Crystal & Symmetry & System & Theory & Density of states within about 0.4 eV of the Fermi energy [states/eV per atom] \\
\hline
triclinic Sc$_{15}$Mo$_{3}$N$_{16}$F$_{2}$ & P1 & widely separated impurity pair & TM & 0.310 \\
hexagonal HfPdSn & P6$_{3}$mc & Sc replacing Hf, site fraction 1/12 & r2SCAN meta-GGA & 0.186 \\